At the r2SCAN+rVV10 level, orthorhombic LuBiSe₃ (Fddd, No. 70) shows a D_calc of 7.03 g/cm³, an energy above the convex hull of competing phases of 28 meV atom⁻¹ and a cohesive energy of 4.29 eV/atom.
According to DD-r2SCANH with spin-orbit coupling, trigonal Ba₃MgTi₂O₈ (P-3m1, No. 164) has a computed band-gap energy of 7.35 eV.
According to HSE06 hybrid DFT, tetragonal Ba₂ZnN₂ (I4/mmm, No. 139) has a computed Eg (direct) of 1.28 eV.
At the PBEsol+DMFT at 600 K with a fixed double counting, paramagnetic level, monoclinic FeB₃ (C2/m, No. 12) (double counting: fixed, kelvin: 600) shows a DMFT gap in the paramagnetic phase of 0.0 eV, a DMFT quasiparticle mass enhancement m*/mb of 1.4, a DMFT Sommerfeld coefficient Cel/T per formula unit of 5.1 mJ/(mol K²), a largest long-lived local moment along one axis in paramagnetic DMFT of 0.3 μ_B and a largest equal-time local moment along one axis in DMFT of 1.68 μ_B.
According to r2SCAN meta-GGA, trigonal LiPd₂GaO₆ (P-31m, No. 162) has an atomic volume of 12.0 Å3/atom.
According to r2SCAN meta-GGA, CsNbCl6 (R-3m) has a total magnetic moment per atom of 0.00 μ_B/atom.
According to r2SCAN meta-GGA, Hg2ZnWO6 (R-3) has an atomic volume of 12.0 Å3/atom.
According to r2SCAN+rVV10, orthorhombic CoO(OH) (Pna2₁, No. 33) has a D_calc of 5.66 g/cm³ and a cohesive energy of 4.54 eV/atom. Experimentally, CoO(OH) (heterogenite, R-3m) has a density of 4.931 g/cm³ (calculated from X-ray cell).
According to HSE06 hybrid DFT, orthorhombic SnO (Cmce, No. 64) has a computed band-gap energy of 2.05 eV. In experiments on SnO (P4/nmm), the band gap is 0.7 eV (indirect, optical absorption).
At the HSE06 hybrid DFT level, triclinic LiPO₃ (P-1, No. 2) shows a computed band-gap energy of 7.72 eV.
According to HSE06 hybrid DFT, hexagonal BaSr₂Zn₃Si₃ (P-6m2, No. 187) has an Eg (HSE06) of 0.00 eV.
At the r2SCAN+U level, orthorhombic BeCo₂O₄ (Pnma, No. 62) shows an atomic volume of 8.1 Å3/atom.